CrGaMnTa in F-43m / r2SCAN / 400–700 nm absorption cross section per volume of a sphere in water in the small-particle limit: 7.2 μm²/μm³ / 700–1350 nm absorption cross section per volume of a sphere in water in the small-particle limit: 2.8 μm²/μm³